Crystal & Space group & Method & ε″ (interband, 3 eV) & ε″ (interband, 5 eV) \\
\hline
orthorhombic VW$_{14}$Mo & Cmmm & r2SCAN & 21 & 21 \\